Simulation summary

Calculations on rhombohedral Li₂BiSbO₆ (space group R3, No. 146) with DFT-PBEsol yield a formation enthalpy of -1.5 eV atom⁻¹. Calculations on Al2InGaS6 (space group R3) with SevenNet-0+D3(BJ) (machine-learned potential) yield a formation enthalpy of -0.9 eV atom⁻¹. Calculations on monoclinic Co₃Pt₂Ni₃ (space group Pm, No. 6) with SevenNet-0 (machine-learned potential) yield a formation enthalpy of 0.0 eV atom⁻¹. Calculations on trigonal HfTa₄NbC₆ (space group P3m1, No. 156) with DFT-PBEsol yield a formation enthalpy of -0.7 eV atom⁻¹. Calculations on Ba2BiTaO6 (space group P4/mmm) with DFT-PBE (remark: doubtful: it includes the strain energy of another functional's geometry) yield a formation enthalpy of -2.4 eV atom⁻¹. Calculations on monoclinic BiIn₃Se₂Te₄ (space group Cm, No. 8) with PBE+D3(BJ) yield a formation enthalpy of -0.3 eV atom⁻¹. With rev-vdW-DF2, we obtain for trigonal MgGe₂HfO₅ (space group P3m1, No. 156) a formation enthalpy of -2.1 eV atom⁻¹. With DFT-PBE, we obtain for orthorhombic AlGaPAs (space group Fmm2, No. 42) (remark: doubtful: it includes the strain energy of another functional's geometry) a formation enthalpy of -0.5 eV atom⁻¹. Calculations on trigonal Cu₂ScGaO₄ (space group P-3m1, No. 164) with DFT-PBE yield a formation enthalpy of -1.8 eV atom⁻¹. With PET-OMat-S (machine-learned potential), we obtain for Ca2MgPdCd (space group Imm2) a formation enthalpy of -0.5 eV atom⁻¹. With DFT-PBE, we obtain for C15 Ni₂Y a formation enthalpy of -0.4 eV atom⁻¹. Calculations on orthorhombic RbLiTa₂O₆ (space group Pmm2, No. 25) with DFT (LDA) yield a formation enthalpy of -3.0 eV atom⁻¹. With revTPSS, we obtain for hexagonal Mn₂P (space group P-62m, No. 189) (FM ordering) a formation enthalpy of -0.6 eV atom⁻¹. Calculations on Sc2CO (space group P-6m2) with DFT-PBEsol yield a formation enthalpy of -1.9 eV atom⁻¹. With DFT-PBE, we obtain for CrV3O6 (space group R3) a formation enthalpy of -2.1 eV atom⁻¹. Calculations on tetragonal EuPt₈NiAl₂ (space group I4₁/amd, No. 141) with PBE+U yield a formation enthalpy of -0.6 eV atom⁻¹.